Computed values

1. PtTeBr$_2$ (#2): r2SCAN+rVV10 electron effective mass m$_e$* at 20° to [11$\bar{1}$] 0.20 m_e, electron effective mass m$_e$* at 22° to [1$\bar{1}$0] 0.82 m_e, electron mass 19° off the c-axis 1.6 m_e
2. Fe$_2$Si$_3$ (iron silicide) (#60): DFT-r2SCAN c-axis electron effective mass 1.1 m_e, m$_e$*[100] 3.1 m_e, electron effective mass along the b axis 8.9 m_e
3. K$_2$Y$_2$SnS$_6$ (potassium yttrium tin sulfide) (#12): r2SCAN+rVV10 m$_e$*[100] 0.50 m_e, electron effective mass along the b axis 0.50 m_e, m$_e$* (⊥ ab) 8.7 m_e
4. C$_5$H$_4$CdN$_{10}$ (#2): r2SCAN+rVV10 m$_e$*[100] 6.3 m_e
5. CsY$_2$InS$_4$ (cesium yttrium indium sulfide) (#187): r2SCAN+rVV10 in-plane (ab) electron effective mass 0.52 m_e
6. RbV2SbO8 (Pnma): DFT-r2SCAN electron effective mass along the b axis 1.3 m_e, m$_e$*[100] 11 m_e
7. Na$_2$GaMoF$_8$ (sodium gallium molybdenum fluoride) (#65): r2SCAN+U c-axis electron effective mass 0.70 m_e, electron effective mass along the b axis 1.1 m_e, m$_e$*[100] 1.2 m_e
8. Sr3Al3NbSi2O14 (P321): DFT-r2SCAN c-axis electron effective mass 2.0 m_e
9. LaAg$_3$F$_{12}$ (lanthanum silver fluoride) (#167): DFT-r2SCAN in-plane (ab) electron effective mass 21 m_e
10. HfTiON$_2$ (#107): DFT-r2SCAN in-plane (ab) electron effective mass 0.28 m_e
11. GdGaO3 (Pnma): DFT-r2SCAN m$_e$*[100] 0.46 m_e, electron effective mass along the b axis 0.57 m_e, c-axis electron effective mass 0.60 m_e
12. MgNi$_4$O$_5$(O$_2$)$_2$ (#13): r2SCAN+U electron effective mass m$_e$* at 7° from a 0.85 m_e, m$_e$* at 7° from the ab-plane normal 1.8 m_e, electron effective mass along the b axis 19 m_e
13. HfTiO$_4$ (hafnium titanium oxide) (#109): DFT-r2SCAN in-plane (ab) electron effective mass 2.7 m_e, c-axis electron effective mass 3.9 m_e
14. Rb$_2$Pu$_2$HfSe$_6$ (rubidium plutonium hafnium selenide) (#12): r2SCAN+rVV10 electron effective mass along the b axis 5.8 m_e, m$_e$*[100] 13 m_e
15. Na$_3$GaCr$_2$S$_6$ (sodium gallium chromium sulfide) (#12): DFT-r2SCAN electron effective mass m$_e$* at 5° from a 3.3 m_e, electron effective mass along the b axis 3.9 m_e, m$_e$* at 5° from the ab-plane normal 5.8 m_e
16. NdPuZn$_2$Sb$_2$O$_2$ (#99): DFT-r2SCAN in-plane (ab) electron effective mass 14 m_e, c-axis electron effective mass 29 m_e
17. ReTe$_2$Cl$_{12}$ (#2): r2SCAN+rVV10 electron effective mass m$_e$* at 6° from a 1.9 m_e, electron effective mass m* along a direction tilted 26° from the reciprocal axis b* 8.8 m_e
18. Cs$_2$CuCl$_2$F$_4$ (#139): DFT-r2SCAN c-axis electron effective mass 0.42 m_e
19. C10H18BrNO4S (P21): r2SCAN+rVV10 electron effective mass m$_e$* at 8° from a 9.8 m_e, electron effective mass along the b axis 13 m_e
20. Na$_3$I$_2$Br (#139): r2SCAN+rVV10 in-plane (ab) electron effective mass 0.31 m_e, c-axis electron effective mass 0.30 m_e
21. C$_{14}$H$_{16}$O$_5$ (#2): r2SCAN+rVV10 effective mass of electrons at an angle of 6° to the normal of the (100) plane 13 m_e, electron effective mass m$_e$* (7° off the b-axis) 35 m_e
22. TlTbTe$_2$ (thallium terbium telluride) (#166): r2SCAN+rVV10 in-plane (ab) electron effective mass 0.39 m_e, c-axis electron effective mass 5.2 m_e
23. C$_5$H$_8$IN$_3$ (#14): r2SCAN+rVV10 electron effective mass m$_e$* at 10° from a 2.5 m_e, m$_e$* at 10° from the ab-plane normal 5.3 m_e, electron effective mass along the b axis 24 m_e
24. Zn3GeF8 (Cm): DFT-r2SCAN electron effective mass along the b axis 0.75 m_e, electron effective mass m$_e$* at 8° from a 0.92 m_e, m$_e$* at 8° from the ab-plane normal 4.6 m_e